Computed values

PET-OMAD-S (machine-learned potential) gives Sn2Si7Ge [#8] a modulus of rigidity (Hill average) of 37.67 GPa, an aggregate Young's modulus Y (VRH) of 96.21 GPa, an ω_max(Γ) of the simulation cell of 476.6 cm^-1, an energy relative to the composition-weighted average of SnSi4 and SnGe4 in their C2/m forms of 6.283 meV/atom, a ν_H of 0.277 and a calculated Vickers hardness (empirical relation) of 5.688 GPa. SevenNet-0+D3(BJ) (machine-learned potential) predicts that LiAlTe2O8 [#12] has a modulus of rigidity (Hill average) of 33.41 GPa, an aggregate Young's modulus Y (VRH) of 81.42 GPa, a ν_H of 0.219, a v_L (polycrystal) of 4.413 km/s, a polycrystalline transverse sound velocity of 2.649 km/s and a θ_D from the mean sound velocity of 379.8 K. MACE-MPA-0 (machine-learned potential) gives La4Cu2AuGe [#25] a modulus of rigidity (Hill average) of 11.55 GPa, an aggregate Young's modulus Y (VRH) of 31.90 GPa, an ω_max(Γ) of the simulation cell of 139.5 cm^-1, an energy relative to the composition-weighted average of La4Au3Ge and La4Cu3Ge in their Pmm2 forms of 1.845 meV/atom, a ν_H of 0.381 and a v_L (polycrystal) of 2.849 km/s. GGA-PBEsol predicts that InGa3Sb4 [R3m] has a modulus of rigidity (Hill average) of 25.88 GPa, an aggregate Young's modulus Y (VRH) of 65.91 GPa, an elastic constant C11 of 85.06 GPa, an elastic constant C12 of 31.32 GPa, an elastic constant C13 of 27.21 GPa and an elastic constant C33 of 94.24 GPa. SevenNet-l3i5 (machine-learned potential) predicts that RbAgF2 [#166] has a modulus of rigidity (Hill average) of 4.04 GPa, an aggregate Young's modulus Y (VRH) of 11.11 GPa, an elastic constant C11 of 18.16 GPa, an elastic constant C12 of 8.29 GPa, an elastic constant C13 of 13.03 GPa and an elastic constant C33 of 43.59 GPa. SevenNet-0 (machine-learned potential) gives RbHgInF6 [#149] a modulus of rigidity (Hill average) of 8.65 GPa, an aggregate Young's modulus Y (VRH) of 22.85 GPa, an elastic constant C11 of 44.82 GPa, an elastic constant C12 of 27.51 GPa, an elastic constant C13 of 11.53 GPa and an elastic constant C33 of 21.84 GPa. PET-MAD-S 1.6 (machine-learned potential) predicts that HfZrN2 [#194] has a modulus of rigidity (Hill average) of 158.2 GPa, an aggregate Young's modulus Y (VRH) of 381.8 GPa, an elastic constant C11 of 418.8 GPa, an elastic constant C12 of 106.3 GPa, an elastic constant C13 of 121.9 GPa and an elastic constant C33 of 411.6 GPa. GGA-PBEsol gives K2Bi2O5 [#1] a modulus of rigidity (Hill average) of 14.74 GPa, an aggregate Young's modulus Y (VRH) of 37.10 GPa, an ω_max(Γ) of the simulation cell of 602.6 cm^-1, a ν_H of 0.259, a v_L (polycrystal) of 2.896 km/s and a polycrystalline transverse sound velocity of 1.652 km/s.